Formula, Symmetry, Case, Theory, Remark, Result
magnesium aluminate spinel, Fd-3m, N_O center, hybrid DFT (HSE06), not checked against measurements, emission width at 300 K (electron capture at charge 0) 0.86 eV
2H-molybdenum diselenide, -, Ge_Se center, hybrid DFT (HSE06), -, emission width at 300 K (electron capture at charge 0) 0.26 eV
rhombohedral lanthanum aluminate, -, Ru_Al center, hybrid DFT (HSE06), -, emission width at 300 K (electron capture at charge +1) 0.69 eV
wurtzite GaN, P63mc, "vanadium (V, which isn't a vacancy) on Ga's site", hybrid DFT (HSE06), this method missed its lab check on levels, emission width at 300 K (hole capture at charge 0) 0.56 eV
cubic aluminum arsenide, -, Ca_Al center, hybrid DFT (HSE06), not checked against measurements, emission width at 300 K (electron capture at charge 0) 0.35 eV
InAl7N8, Cm, "As_i center, an ordered alloy", hybrid DFT (HSE06), a lower state may be missing; this method missed its lab check on levels, emission width at 300 K (electron capture at charge +1) 0.58 eV
2H-molybdenum ditelluride, P63/mmc, As_Mo center, hybrid DFT (HSE06), this method missed its lab check on levels, emission width at 300 K (hole capture at charge -1) 0.17 eV
cubic yttrium oxide, -, "B_Y center, on the 8a site with 6 O neighbours at a mean 2.28 Å", hybrid DFT (HSE06), -, emission width at 300 K (electron capture at charge +1) 0.69 eV
hexagonal lanthanum oxide, -, "Si_O center, on the 2d site with 4 La + 3 O neighbours at a mean 2.60 Å", DD-RSH-CAM, an unsure finite-size correction; a charge may not be stable, emission width at 300 K (hole capture at charge +5) 0.56 eV
zinc-blende cadmium sulfide, F-43m, Cr_Cd center, hybrid DFT (HSE06), this method missed its lab check on levels, emission width at 300 K (electron capture at charge +1) 0.41 eV
ZB indium phosphide, -, As_In center, DD-RSH-CAM, -, emission width at 300 K (electron capture at charge +2) 0.27 eV
tetragonal barium titanate, -, Ru_i center, hybrid DFT (HSE06), the perfect host is probably unstable at 0 K; a lower state may be missing; this method missed its lab check on levels, emission width at 300 K (hole capture at charge +2) 0.66 eV
indium gallium zinc oxide, R3m, Cr_Zn center, DD-RSH-CAM, this method missed its lab check on levels, emission width at 300 K (hole capture at charge +1) 0.80 eV
sphalerite zinc selenide, -, Ti_i center, hybrid DFT (HSE06), a lower state may be missing; this method missed its lab check on levels, emission width at 300 K (hole capture at charge +1) 0.29 eV
cubic strontium titanate, Pm-3m, Co_i center, DD-RSH-CAM, a lower state may be missing; this method missed its lab check on levels, emission width at 300 K (electron capture at charge +3) 0.90 eV
c-boron nitride, -, Fe_B center, DD-RSH-CAM, this method missed its lab check on levels, emission width at 300 K (hole capture at charge -1) 0.60 eV
YAG garnet, -, N_O center, DD-RSH-CAM, this method missed its lab check on levels, emission width at 300 K (hole capture at charge -1) 0.77 eV
In3AlAs4, P-43m, "Na_In center, an ordered alloy", hybrid DFT (HSE06), may be too deep; a charge may not be stable, emission width at 300 K (electron capture at charge -1) 0.29 eV
3C-SiC, F-43m, Co on Si's site, hybrid DFT (HSE06), this method missed its lab check on levels, emission width at 300 K (electron capture at charge +1) 0.46 eV
alpha-Al2O3, R-3c, Fe on Al's site, DD-RSH-CAM, this method missed its lab check on levels, emission width at 300 K (hole capture at charge -1) 0.81 eV
anatase titanium dioxide, -, Pt_i center, DD-RSH-CAM, a lower state may be missing; an unsure finite-size correction; the carriers may be the host's own; a charge may not be stable; this method missed its lab check on levels, emission width at 300 K (electron capture at charge +5) 0.69 eV
beta-silicon nitride, -, La_Si center, DD-RSH-CAM, the carriers may be the host's own; this method missed its lab check on levels, emission width at 300 K (electron capture at charge 0) 0.76 eV
cubic BAs, F-43m, interstitial C, DD-RSH-CAM, a lower state may be missing; a charge may not be stable; this method missed its lab check on levels, emission width at 300 K (hole capture at charge -1) 0.29 eV
HfZrO4, Cmmm, Y on Hf's site, DD-RSH-CAM, a lower state may be missing; this method missed its lab check on levels, emission width at 300 K (electron capture at charge 0) 0.77 eV